First-principles data

Fe6Ga (C2/m, monoclinic) by DFT (r2SCAN) -> shear modulus μ 78 GPa, elastic modulus (E) 203 GPa
GeSe (R-3m, rhombohedral) by r²SCAN+rVV10 -> shear modulus μ 22 GPa, elastic modulus (E) 54 GPa
LaNi2H6 (P6/mmm, hexagonal) by DFT (r2SCAN) -> shear modulus μ 60 GPa, elastic modulus (E) 150 GPa
Si2H2S3 (P-42_1c, tetragonal) by r²SCAN+D4 -> shear modulus μ 8 GPa, elastic modulus (E) 20 GPa
Mn2Rh (Cmcm, orthorhombic) by DFT (r2SCAN) -> shear modulus μ 80 GPa, elastic modulus (E) 200 GPa
GdNiSi2 (Cmcm, orthorhombic) by DFT (r2SCAN) -> shear modulus μ 74 GPa, elastic modulus (E) 186 GPa
γ-MoC (P-6m2, hexagonal) by DFT (r2SCAN) -> shear modulus μ 254.1 GPa, elastic modulus (E) 618 GPa
BaSr2Sb2O8 (R-3m, rhombohedral) by DFT (r2SCAN) -> shear modulus μ 20 GPa, elastic modulus (E) 55 GPa
Mg2FeH6 (Fm-3m, cubic) by DFT (r2SCAN) -> shear modulus μ 67 GPa, elastic modulus (E) 159 GPa
Sc5As4Te (P6_3/mmc, hexagonal) by DFT (r2SCAN) -> shear modulus μ 57 GPa, elastic modulus (E) 141 GPa
Y2Fe5Ni3B2 (P6mm, hexagonal) by DFT (r2SCAN) -> shear modulus μ 87 GPa, elastic modulus (E) 219 GPa
HfMo2 (P63/mmc) by DFT (r2SCAN) -> shear modulus μ 68 GPa, elastic modulus (E) 184 GPa
SrPr2Si2S8 (Cc) by DFT (r2SCAN) -> shear modulus μ 17 GPa, elastic modulus (E) 44 GPa
CaPd2As (Pnma, orthorhombic) by DFT (r2SCAN) -> shear modulus μ 32 GPa, elastic modulus (E) 86 GPa
K6Li2MnW6O24·12H2O (R-3m) by r²SCAN+U+rVV10 -> shear modulus μ 9 GPa, elastic modulus (E) 26 GPa
CrZr2S4 (C2/m, monoclinic) by DFT (r2SCAN) -> shear modulus μ 46.3 GPa, elastic modulus (E) 113 GPa
ZrTi2O (Cmmm, orthorhombic) by DFT (r2SCAN) -> shear modulus μ 98 GPa, elastic modulus (E) 242 GPa
SrNiSi3 (I4mm, tetragonal) by DFT (r2SCAN) -> shear modulus μ 63 GPa, elastic modulus (E) 155 GPa
Rb4CuSi2O7 (P-1, triclinic) by r²SCAN+U -> shear modulus μ 17 GPa, elastic modulus (E) 45 GPa
K2ZnO2 (Ibam) by DFT (r2SCAN) -> shear modulus μ 15 GPa, elastic modulus (E) 40 GPa
ScMoO2 (C2/c) by r²SCAN+U+rVV10 -> shear modulus μ 64 GPa, elastic modulus (E) 168 GPa
NaBeAs (P6_3/mmc, hexagonal) by r²SCAN+rVV10 -> shear modulus μ 39 GPa, elastic modulus (E) 92 GPa
Nb6NiRh (Pm-3, cubic) by DFT (r2SCAN) -> shear modulus μ 87 GPa, elastic modulus (E) 228 GPa
ordered Ga0.5Al0.5As0.5P0.5 (Cc, monoclinic) by DFT (r2SCAN) -> shear modulus μ 50 GPa, elastic modulus (E) 125 GPa